{"compound": "silicon-doped AlGaN alloy (81% Al, doping level 10^19.1 cm^-3, growth conditions T = 1050 °C and Δμ(N) = −0.3 eV)", "method": "HSE (32% exact exchange) defect energies with charge neutrality", "log10 of the free electrons per cm³": 15.61, "supersaturation of the donor [eV]": 0.403}
{"compound": "10^17.6 cm⁻³ Si in AlGaN with 90% Al, grown at 1300 °C and Δμ(N) = −1.1 eV", "method": "VASP (PBEsol, Makov-Payne)", "log10 of the free electrons per cm³": 17.39, "log10 of the fixed negative charges per cm³": 16.7, "supersaturation of the donor [eV]": -0.894}